Computed values

r²SCAN gives a slab model of the (001) surface of Ir2Rh (roughly 11 Å in thickness, outermost Rh sites occupied by Co) (remark: doubtful) a work function of 5.1 eV.